formula, space group, system, method, remark, top zone-centre optical mode [1/cm]
C16H6N4O4, P21, -, rVV10, without LO-TO splitting, 3191
HfNi7, P-6m2, -, PET-OMat-S (machine-learned potential), without LO-TO splitting, 266
FePdNi, Ama2, -, EAM (force field), doubtful: it relaxed to a cell whose proportions differ from the given one's by over 8%; without LO-TO splitting, 287
Nb3Co8Zn, P3m1, -, PET-OMat-S (machine-learned potential), without LO-TO splitting, 367
Ti6CoGa2, P-62m, -, MACE-MPA-0 (machine-learned potential), without LO-TO splitting, 201
Mg3Al2O6, R3m, -, GGA-PBEsol, without LO-TO splitting, 738
Sr2SnH8, C2/m, -, PET-MAD-S 1.6+D3(BJ) (machine-learned potential), without LO-TO splitting, 1772
C6H16ClN, P31c, at 2 GPa, r2SCAN+D3(BJ), without LO-TO splitting, 3162
Pb2SnSSe2, Imm2, -, GGA-PBEsol, without LO-TO splitting, 174
Mn2PdAuSb2, P-4m2, -, MACE-MPA-0 (machine-learned potential), without LO-TO splitting, 168
K2NaNF6, Fm-3m, -, SevenNet-0 (machine-learned potential), without LO-TO splitting, 583
LiCuPb2Cl6, R3, -, SevenNet-l3i5 (machine-learned potential), without LO-TO splitting, 259
C2H8N4O3, P21/c, under 1.5 GPa pressure, PET-OMat-S+D3(BJ) (machine-learned potential), without LO-TO splitting, 3444
C4H12Br4FeP, F-43m, "+2% biaxial strain parallel to (001), zero out-of-plane strain", r2SCAN+D3(BJ), without LO-TO splitting, 3135
MnIrCoGe, F-43m, -, GGA-PBEsol, without LO-TO splitting, 251
Sc3PtNi2, P4/mmm, -, MACE-MPA-0 (machine-learned potential), without LO-TO splitting, 224
Cu3ClI2, Imm2, -, GGA-PBEsol, without LO-TO splitting, 228
Ni3PdTe8, C2/m, -, MACE-MPA-0 (machine-learned potential), without LO-TO splitting, 190
MnCoGe, I4mm, -, SevenNet-l3i5 (machine-learned potential), doubtful: it relaxed to a cell whose proportions differ from the given one's by over 8%; without LO-TO splitting, 255
CoAg2Al2, Imm2, -, PET-OMat-S (machine-learned potential), without LO-TO splitting, 338
Cr5Ni, Cmmm, -, PET-OMat-S (machine-learned potential), without LO-TO splitting, 302
HfZrAg, I4mm, -, MACE-MPA-0 (machine-learned potential), without LO-TO splitting, 172
NaAg2VS3Se, Cm, -, r²SCAN, without LO-TO splitting, 436
FeCo2Pd, P4/mmm, -, MACE-MPA-0 (machine-learned potential), without LO-TO splitting, 213